We ran PET-OMat-S (machine-learned potential) on the (100) surface of TiVO4 (Cmmm) (9.7 Å film) and found that its E_surf is 0.71 J/m^2.

We ran PBE+rVV10L on the (11-20) surface of delafossite CuRhO2 (R-3m) (9.2 Å film) (remark: doubtful: it includes the strain energy of another functional's geometry) and found that its E_surf is 1.50 J/m^2.

When an isolated sheet of Sb2S3 (diantimony trisulfide) is calculated with HSE03, the conduction band minimum below the vacuum level is 4.62 eV.

When Na2LiRh3O6 (C2/m, no. 12) is calculated with GGA-PBE, the mean clamped-ion dielectric constant is 6.930 and the static refractive index n(0) averaged over directions is 2.632.

When Si2CGe (11-20) (R3m, no. 160) (5.0 Å film) is calculated with GGA-PBE, the vacuum work function is 4.83 eV.

When In2BAlN4 (100) (I-4, no. 82) (6.8 Å film) is calculated with PET-MAD-S 1.6+D3(BJ) (machine-learned potential), the E_surf is 2.78 J/m^2.

We ran LDA on substitutional B on the Si site (B(Si)) (site 1 of 2) in SnSi3O8 (Cmmm, no. 65) (1 in 6) and found that its unit-cell parameter a is 6.013 Å, its unit-cell parameter b is 6.173 Å, its c is 5.721 Å, its average nearest-neighbor distance at the 6-coordinate dopant site is 1.965 Å and its volume change per atom is 1.629 %.

We ran GGA-PBEsol on BaCa2Sb2 (11-20) (P-3m1, no. 164) (10.2 Å film) and found that its calculated smallest direct gap is 1.506 eV.